According to transition-state theory on HSE06-D3(BJ)//r2SCAN+rVV10, MoCl5 adsorbed on a full inhibitor layer of acetic acid (bound by AcOH + OH* → C2H3O2* + H2O; 6.7 per nm²), less one molecule per cell, on non-crystalline HfO₂ with 6.7 surface OH groups per square nanometer (surface cell area 1.19 nm², p = 10 Pa) (remark: not checked against measurements; one patch of a glass that a learned potential made; with estimated vibrations) has a log10(θ) at adsorption-desorption equilibrium for the intact molecule, 400 °C, reactions ignored of -4.1.
According to transition-state theory on HSE06-D3(BJ)//r2SCAN+rVV10, H2 adsorbed on a full inhibitor layer of methanesulfonic acid (bound by MeSO3H + OH* → CH3SO3* + H2O; 0.7 per nm²) on SiOCH, modeled as methylated amorphous SiO₂ with 2.8 Si-CH₃ and 1.4 OH per nm² (surface cell area 1.45 nm², p = 10 Pa) (remark: r2SCAN+rVV10 missed its lab check on layers' densities and losses; one patch of a glass that a learned potential made; the slab may have a lower form) has a log10(θ) at adsorption-desorption equilibrium for the intact molecule, 250 °C, reactions ignored of -6.6.
According to transition-state theory on rev-vdW-DF2//r2SCAN+rVV10, H2O adsorbed on a full inhibitor layer of methanesulfonic acid (bound by MeSO3H + NH2* → CH3SO3* + NH3; 3.4 per nm²) on amorphous Si3N4 with 4.3 NH2 and 4.3 NH per nm² (1.16 nm² cell, gas at 10 Pa) (remark: r2SCAN+rVV10 missed its lab check on layers' densities and losses; one patch of a glass that a learned potential made; the slab has a lower form) has a log10(θ) at adsorption-desorption equilibrium for the intact molecule, 250 °C, reactions ignored of -6.6.
According to transition-state theory on optB88-vdW//r2SCAN+rVV10, RuO4 adsorbed on a full inhibitor layer of pivalic acid (bound by tBuCOOH → C5H9O2* + ½ H2; 3.9 per nm²) on bare (100) face of TiN (surface cell area 1.78 nm², p = 10 Pa) (remark: not checked against measurements; each molecule is taken to wait as the bound ion; its electronic state is in doubt; the adsorbed precursor is ionized, so this holds only at about one per cell; the reference layer relaxed to a lower form; with estimated vibrations) has a log10(θ) at adsorption-desorption equilibrium for the intact molecule, 250 °C, reactions ignored of -2.1.
According to transition-state theory on r2SCAN+rVV10, tetrakis(ethylmethylamido)hafnium adsorbed on a full inhibitor layer of bis(dimethylamino)dimethylsilane (bound by SiMe2(NMe2)2 → SiC6H17N2* + ½ H2; 1.9 per nm²), less one molecule per cell, on bare Ru(0001) (1.57 nm² cell, gas at 10 Pa) (remark: not checked against measurements; with estimated vibrations) has a log10(θ) at adsorption-desorption equilibrium for the intact molecule, 250 °C, reactions ignored of -3.7.
According to transition-state theory on ωB97M-V//r2SCAN+rVV10, tricarbonyl(trimethylenemethane)ruthenium adsorbed on a full inhibitor layer of aniline (bound by aniline + OH* → C6H6N* + H2O; 2.3 per nm²) on hydroxylated monoclinic ZrO2(-111), with 4.5 bridging OH per nm² (1.33 nm² cell, gas at 10 Pa) (remark: not checked against measurements; with estimated vibrations) has a log10(θ) at adsorption-desorption equilibrium for the intact molecule, 250 °C, reactions ignored of -4.6.
At the transition-state theory on r2SCAN+rVV10 level, aniline adsorbed on W(110)-(2×1)-O (0.5 ML, threefold hollow sites) (surface cell area 1.13 nm², p = 10 Pa) (remark: not checked against measurements) shows a log10(θ) at adsorption-desorption equilibrium for the intact molecule, 250 °C, reactions ignored of -1.8.
According to transition-state theory on ωB97M-V//r2SCAN+rVV10, Mo(CO)6 adsorbed on a full inhibitor layer of aniline (bound by aniline + OH* → C6H6N* + H2O; 4.5 per nm²), less one molecule per cell, on non-crystalline Al₂O₃ with 7.2 surface OH groups per square nanometer (surface cell area 1.11 nm², p = 10 Pa) (remark: not checked against measurements; one patch of a glass that a learned potential made; the slab has a lower form; with estimated vibrations) has a log10(θ) at adsorption-desorption equilibrium for the intact molecule, 250 °C, reactions ignored of -8.5.
At the transition-state theory on rev-vdW-DF2//r2SCAN+rVV10 level, HfCl4 adsorbed on a full inhibitor layer of ethanol (bound by EtOH + OH* → C2H5O* + H2O; 4.1 per nm²), less one molecule per cell, on amorphous TiO2 with 4.1 OH per nm² (1.46 nm² cell, gas at 10 Pa) (remark: not checked against measurements; one patch of a glass that a learned potential made; with estimated vibrations) shows a log10(θ) at adsorption-desorption equilibrium for the intact molecule, 250 °C, reactions ignored of 0.0.
According to transition-state theory on r2SCAN+rVV10, H2O adsorbed on a full inhibitor layer of ethanethiol (bound by EtSH → C2H5S* + ½ H2; 6.1 per nm²) on clean Cu(111) (surface cell area 1.48 nm², p = 10 Pa) (remark: this method missed its lab check on layers' densities and losses) has a log10(θ) at adsorption-desorption equilibrium for the intact molecule, 250 °C, reactions ignored of -8.1.